Computed values

Q: What does harmonic transition-state theory on RPBE//rev-vdW-DF2 give for the reaction Co(CO)* → Co* + CO* on Co/Si-terminated CoSi(100) precovered with 13.7 Si per nm² (1.17 nm² cell) (remark: the barrier may be too high, as the path starts above the reactants' lowest state; the saddle has no imaginary mode on a rigid slab)?
A: The log10 of the forward rate constant in s⁻¹ (200 °C) is -5.9, the log10 of the forward rate constant in s⁻¹ (300 °C) is -2.7 and the log10 of the forward rate constant in s⁻¹ (400 °C) is -0.5.